{"compound": "amorphous indium zinc oxide with an atomic In:Zn ratio of 1:5", "system": "H atom (of a hydroxyl; nearest O at 0.983 and 2.01 Å; its O has Zn at 2.00 Å (which has 4 O), Zn at 2.07 Å (4 O), In at 2.22 Å (5 O)) at an O vacancy holding two H (charge +2; as one H on metal and a hydroxyl; the missing O was bonded to 1 In and 3 Zn; nearest metals Zn at 1.9 Å, Zn at 2.2 Å, In at 2.3 Å, Zn at 2.8 Å and Zn at 3.1 Å)", "method": "r²SCAN", "remark": "such values missed their lab check, which had only other elements; a learned potential made the glass", "C_Q (e²qQ/h) of ²H [MHz]": 0.241, "quadrupole asymmetry parameter η": 0.05}
{"compound": "O vacancy with added H and OH near the interface of amorphous SiO2 on amorphous InGaZnO4 (model 2)", "system": "1.7 Å into the amorphous SiO2 from interface 1", "method": "HISS", "remark": "one site in one model; a lower structure may be missing; not checked against measurements", "binding energy (positive if bound) relative to a free H atom and a free OH radical (charge 0 before and after) [eV]": 8.32, "binding energy (positive if bound) relative to a free H atom and a free OH radical (Fermi level at the CBM of amorphous InGaZnO4) [eV]": 8.32}
{"compound": "low-density non-crystalline InGaZnO4 (mass density 4.75 g/cm³)", "system": "9 O atoms (those within 4 Å of the defect) at an O vacancy holding one H (charge +1; as H on metal; the missing O was bonded to 2 In and 1 Zn; nearest metals In at 2.1 Å, Zn at 2.5 Å, In at 2.6 Å, Zn at 2.9 Å and Zn at 3.7 Å)", "method": "r²SCAN", "remark": "not checked against measurements; a learned potential made the glass; without the cell's charged background, about 0.2 eV higher per unit of positive charge", "average initial-state O 1s BE shift vs. the same atoms in the defect-free cell [eV]": 0.28}
{"compound": "SiCl2I2 adsorbed on Ni/Si-terminated NiSi(111)", "method": "rev-vdW-DF2", "minimum adsorbate–surface I–Si distance [Å]": 3.14, "maximum Cl–Si bond distance in the adsorbate [Å]": 2.05, "maximum Si–I bond distance in the adsorbate [Å]": 2.49}
{"compound": "interstitial oxygen at the asymmetric 35.4° Σ27 grain boundary (1 -4 1)/(-11 -4 5) in face-centred cubic copper", "system": "site ranked 65 of 91 from the most stable by a learned potential, 1.23 solute atoms per nm²", "method": "RPBE", "remark": "not checked against measurements", "impurity segregation energy from the most stable site in the copper bulk (negative if the impurity is bound) [eV]": -0.46}
{"compound": "gaseous FeF(CO)2", "system": "name: dicarbonylfluoroiron", "method": "ωB97M-V//ωB97X-D3(BJ)", "remark": "a ground state's spin is unsure", "multiplicity of the electronic ground state": 4}
{"compound": "interstitial O at the asymmetric 52.2° grain boundary (3 -4 0)/(2 -11 10) (Σ75) in bcc W", "system": "site ranked 15 of 117 from the most stable by a learned potential, 0.66 solute atoms per nm²", "method": "r²SCAN", "remark": "not checked against measurements", "impurity segregation energy from the most stable site in the tungsten bulk (negative if the impurity is bound) [eV]": -2.65}
{"compound": "Si", "system": "defect pair of S at a substitutional site and S at a substitutional site (S_Si–S_Si), charge 0, atom: Si with 1 S at 2.30 Å and 3 Si at 2.33 to 2.35 Å, 2.3 Å from the defect", "method": "HSE06 ΔSCF on r2SCAN geometries", "remark": "such values missed their lab check; one k-point can split like atoms by about 0.3 eV; the frozen core may make Si's shifts 10 to 20% too large; less sure, as charge may have moved towards the hole", "Si 2p XPS chemical shift relative to the defect-free host [eV]": 0.34}